DFT results

formula	symmetry	case	method	remark	principal ¹⁷⁷Hf hyperfine value (smallest in size) [MHz]	principal ¹⁷⁷Hf hyperfine value (middle in size) [MHz]	principal ¹⁷⁷Hf hyperfine value (largest in size) [MHz]
o-hafnium oxide	Pca2_1	W replacing Hf (W_{Hf}), charge 0, spin 1, about C1 symmetry, nucleus: Hf with 7 O at 2.03 to 2.25 Å, 3.48 Å from the atom with the most spin	HSE06	hardly checked against measurements for such a metal; the electron may be partly the host's own; the isotropic part lacks core polarization	6.36	6.76	7.52